DFT results

1. YSc3C2 (#166): HSE12s N(E) within ~0.4 eV of EF 0.443 states/eV per atom, isotropic shear modulus μ (Hill approximation) 52.93 GPa, Hill-averaged Young's modulus 131.5 GPa, elastic stiffness coefficient c11 218.9 GPa, elastic stiffness coefficient c12 54.01 GPa, elastic stiffness coefficient c13 25.31 GPa
2. IrPtSi2 (#31): SevenNet-l3i5 (machine-learned potential) volume 15.0 Å³/atom
3. SrAg6F8 (#148), +3% strain along [1-100], no Poisson relaxation: GGA-PBEsol lowest zone-center optical phonon frequency (negative if imaginary) 38.66 1/cm
4. Sc6CuAuIn4 (#139): GGA-PBEsol N(E) within ~0.4 eV of EF 0.833 states/eV per atom
5. gamma-titanium monoaluminide, strained +2.4% in shear between [001] and [110]: LDA (remark: without LO-TO splitting) highest-frequency Γ mode without LO–TO splitting 325 1/cm
6. ordered Hg0.2Mg0.8S0.4Te0.6 (#160): GGA-PBEsol E_f -0.86 eV per atom
7. Cs2RbRhF6 (#148), strained +0.75% in shear between [11-20] and [0001]: GGA-PBEsol energy relative to the unstrained structure 0.064 meV atom⁻¹, σ_shear 0.167 GPa
8. ordered Cs0.5Na0.5LiSnS2 (#8): r²SCAN electron effective mass 0.49 mₑ